Simulation summary

At the r²SCAN+D3(BJ) level, Ge3Si3P4As2 (Cm) shows a hole effective mass mh* harmonically averaged over directions of 0.321 mₑ.

At the PBE+D3(BJ) level, a neutral W-site vacancy (site 1 of 4) in WSSe (P3m1) (36-atom cell) shows an average outward displacement of the defect's nearest neighbors of -0.013 Å and a largest displacement of a host atom of 0.162 Å.

At the SevenNet-0 (machine-learned potential) level, a (100)-oriented ordered Mg0.2Zn0.8O surface (C2/m) (13.0 Å film) shows a surface energy γ of 1.61 J/m2.

According to DFT-PBE, a (110)-oriented Ta2VC3 surface (I4/mmm) (8.7 Å film) has a workfunction of 3.70 eV.